ZnGa2SnN4 [I-4]
functional: hybrid DFT (HSE06)
calculated lowest direct band-gap energy E_dir: 1.946 eV

Y-Rh-Ag compound Y3Rh2Ag [No. 123], (001) in-plane biaxial strain of -1.5%
functional: WC
average of the two in-plane principal stresses (tension taken as positive): -2.296 GPa

dicopper tin trisulfide [No. 44]
functional: DFT-LDA
lowest optical phonon frequency at Γ (imaginary shown as negative): 71.71 cm^-1

Sc2S3 [C2/m]
functional: M08-HX
calculated lowest direct band-gap energy E_dir: 4.922 eV
experimental value: Sc2S3 (Fddd): band gap = 2.8 eV

Hf-Co compound Hf4Co [No. 87], at 6 GPa
functional: hybrid DFT (HSE06)
calculated Eg: 0.00 eV

magnesium cadmium zinc oxide Mg2CdZnO4 [No. 99], (001) in-plane biaxial strain of -1.5%
functional: DFT (r2SCAN)
ε⊥ (normal to the (001) plane): 2.754 %

hafnium zirconium carbide HfZr3C4 [No. 221]
functional: DFT (r2SCAN)
ρ: 8.033 g/cm^3
mean nearest-neighbour distance: 2.347 Å
lattice parameter a: 4.694 Å
average Zr-site bond length (6 nearest neighbors): 2.347 Å

iridium germanide IrGe [No. 62]
functional: AM05
DOS near EF (about ±0.4 eV): 0.523 states/eV per atom

gallium aluminum phosphide GaAl2P3 [No. 156]
functional: DFT (r2SCAN)
remark: without LO-TO splitting
highest optical phonon frequency at Γ: 453 cm^-1

Ru2W2CN [I-4m2]
functional: WC
remark: doubtful: it includes the strain energy of another functional's geometry
heat of formation: 0.10 eV/atom

magnesium zinc telluride MgZn4Te5 [No. 119]
functional: PBEsol+U
harmonic average of the effective mass of holes over crystal directions: 0.262 m_e

Ni-Pd-Co compound NiPd3Co4 [No. 21]
functional: PET-OMat-S (machine-learned potential)
VRH shear modulus G: 66.60 GPa
Young's modulus E in the Hill approximation: 173.7 GPa
Voigt-Reuss-Hill Poisson ratio ν_VRH: 0.304
aggregate compressional wave velocity VP: 4.855 km/s
polycrystalline transverse sound velocity: 2.576 km/s
Debye temperature from elastic wave velocities: 367.4 K